With r²SCAN, we obtain for Sc10Ge3Te3 (#189) a bulk modulus of 82 GPa.
Calculations on InGa3N4 (P3m1) with r²SCAN yield a bulk modulus of 176 GPa.
Calculations on SrLa2AlN (#123) with r2SCAN+rVV10 yield a bulk modulus of 62 GPa.
With r²SCAN, we obtain for Ta3Al (#63) a bulk modulus of 189 GPa.
Calculations on C4H8N2O2S (#2) with r2SCAN+rVV10 yield a bulk modulus of 14 GPa.
With r²SCAN, we obtain for YRuGa4 (Pmma) a bulk modulus of 106 GPa.
Calculations on Tm2Te5O13 (#2) with r2SCAN+rVV10 yield a bulk modulus of 52 GPa.
Calculations on AgZnAsS3 (#9) with r²SCAN yield a bulk modulus of 47 GPa.
Calculations on MgZr4 (#87) with r²SCAN yield a bulk modulus of 80 GPa.
With r²SCAN, we obtain for α-tin a bulk modulus of 43 GPa. As measured, it has a bulk modulus of 42.5 GPa (semiconducting form).
With r²SCAN, we obtain for Ti3Ni3Ge2Si (#189) a bulk modulus of 177 GPa.
Calculations on RbLi7Si2O8 (#12) with r²SCAN yield a bulk modulus of 70 GPa.